Computed values

* ordered Au2As0.5P2.5 in Cm: DFT (r2SCAN) mean distance from P to its 3 nearest neighbours 2.274 Å, mean distance from As to its 3 nearest neighbours 2.373 Å